crystal  space group  case  method  remark  result
thin melt-quenched TiN liner on CsCl-type RhAl(110)  -  44×10¹⁸ atoms/m² layer, arithmetic mean of 2 samples, lateral supercell area 100 Å²  PBEsol + Boltzmann transport  the same calculation in r2SCAN missed its lab check on pure metals; a learned potential made the layer; so thin a layer can crystallize, which makes the result depend on the cell; a wider cell would probably scatter more  non-specularity 1 − p of electron scattering (0 if specular) 0.516; Δρ·d per surface, thick-film limit, averaged over current directions 14.30 μΩ cm nm; (ρ − ρ_bulk)·d per surface of a thick film, current parallel to [001] 16.63 μΩ cm nm; (ρ − ρ_bulk)·d per surface of a thick film, current parallel to [1-10] 11.92 μΩ cm nm
4H-SiC  P63mc  B on C's site next to F on C's site, 4H polytype, charge +1, spin 1/2, on the quasi-cubic site of C and the quasi-cubic site of C, about C1 symmetry, nucleus: Si with 4 C at 1.87 to 1.90 Å, 3.12 Å from the atom with the most spin  r2SCAN on HSE06 geometries  this charge is never the stable one  integrated spin magnetization in the atom's Voronoi volume 0.016 electrons
adsorbed W cluster of 2 atoms on alpha-cristobalite SiO2 (101) having 4.9 NH2 sites per nm²  -  lowest-energy 3D or upright configuration  r2SCAN+rVV10  the surface is metastable, as it has a lower form  min. d(W–W), intracluster 2.13 Å; distance to the nearest surface N atom 2.24 Å; Q_Bader of the cluster -0.03 e; Hirshfeld-partitioned net spin moment on the supported cluster 0.2 μ_B; binding energy of the cluster to the surface, relative to the free cluster in the same frozen geometry (positive if bound) 1.92 eV
freestanding (001)-oriented Hf0.5Zr0.5O2 thin film 6 cation layers thick, cut from the ferroelectric orthorhombic Pca2_1 phase  -  polar axis c, Hf and Zr in alternate planes, with 1 × (O added as a peroxide) on each face per 26 Å² cell, faces named by its polarization as cut  r2SCAN+rVV10  not checked against measurements; the film left that phase as it relaxed, and what it became depends on the search  half the slab's total excess 2D stress along the 5.04 Å lattice vector (tensile positive) -0.06 N/m; excess in-plane normal force per unit width per face perpendicular to the 5.04 Å cell edge (positive in tension) 5.85 N/m; magnitude of the excess shear force per unit length per face along the 5.04 Å cell edge 5.21 N/m
(110) surface of tungsten carrying 0.9 F per nm² on the terrace  -  etch step *WF4 + *F → WF5(g) (the W is an adatom, and takes F from the terrace), 1.13 nm² slab cell  transition-state theory on r2SCAN+rVV10  not checked against measurements; a higher saddle may lie on the way; the products lie above the transition state  decimal logarithm of the rate constant for surmounting the barrier (s⁻¹) at T = 25 °C -1.9; decimal logarithm of the rate constant for surmounting the barrier (s⁻¹) at T = 250 °C 4.0; decimal logarithm of the rate constant for surmounting the barrier (s⁻¹) at T = 600 °C 7.2
gallium monoarsenide (GaAs)  F-43m  C_Ga at the As core of the 90° Shockley partial dislocation, Burgers vector 1/6⟨112⟩, line along ⟨110⟩, glide plane (111), core structure: glide set, with the double-period reconstruction, one defect per 16.0 Å of line  r²SCAN  not checked against measurements  (+1/0) transition level above the bulk valence band maximum for the defect in bulk material 0.85 eV
clean iridium (111) surface  -  reaction AlHMe2 → AlMe2* + H* (dissociative adsorption), in-plane supercell area 1.02 nm²  rev-vdW-DF2//r2SCAN+rVV10  not checked against measurements; other bonds change too  energy of the product relative to the separated reactants -3.41 eV
CH3N(CH2)CH3* → N(CH3)2* + CH2* step on the Al-terminated (110) facet of γ-TiAl  -  -  rev-vdW-DF2  -  stretched C-N bond length in the TS geometry (bond breaking) 1.93 Å; magnitude of the imaginary vibrational wavenumber at the saddle point, slab kept rigid 420 cm^-1; net charge on the adsorbate at the saddle point (Bader partitioning) -1.20 e; ZPE correction to E_a,fwd -0.14 eV
gas-phase dissociative electron attachment e⁻ + InEt → In⁻ + C2H5  -  -  CCSD(T)//ωB97X-D3(BJ)  not checked against measurements; an atom's spin-orbit lowering may be too small  thermodynamic threshold (T = 0 K) 1.65 eV
a-InGaO (In:Ga = 2:1)  -  metal with a share of the trapped electrons at interstitial H (charge -1; with two electrons trapped on metals)  r2SCAN ΔSCF  not checked against measurements; a learned potential made the glass; some sites may ionize in a larger cell; some sites aren't minima in HSE06; some sites include a lasting rearrangement of the glass; most sites are probably less stable than at charge +1  1σ spread of the In 3d core-level binding-energy shift over 11 sites where that atom is In 0.28 eV
gas-phase dissociation Ru(C4H6)(CO)3⁺ → Ru(CO)3 + 1,3-C4H6⁺  -  ligand: butadiene  ωB97M-V//ωB97X-D3(BJ)  not checked against measurements  dissociation energy (T = 0 K) 3.99 eV
m-hafnium dioxide  -  pair made of a substitutional Sc impurity at the Hf site and a H interstitial, charge 0, C1 symmetry, atom: the defect's H, with 1 O and 1 Sc as neighbours  r²SCAN  -  largest wavenumber from the one-atom partial Hessian (rest of the lattice frozen) 3254 cm^-1; ν̃_E (intermediate-stiffness axis, all other atoms fixed) 931 cm^-1; Einstein wavenumber along the softest principal axis (all other atoms fixed) 824 cm^-1